orthorhombic Ga1 Ge2 Ni6 Sb1 (#26) by r²SCAN → shear modulus 65 GPa, E 171 GPa
monoclinic Ga1 Rh2 Ti1 (#12) by GGA-PBEsol → enthalpy of formation -0.84 eV/atom